* P42/nmc-phase Hf₀.₅Zr₀.₅O₂ whose cation sites are 12.5% Tb and whose O sites are 3.12% vacant, the vacancies compensating the dopant, zero stress, one Hf₁₄Zr₁₄Tb₄O₆₂ special quasirandom structure (SQS): LDA (remark: not checked against measurements; the tetragonal cell is distorted, and is tetragonal only on average; nearer to cubic than to tetragonal) smallest of the three pseudocubic lattice parameters 5.070 Å, middle pseudocubic lattice parameter 5.078 Å, largest pseudocubic lattice parameter 5.080 Å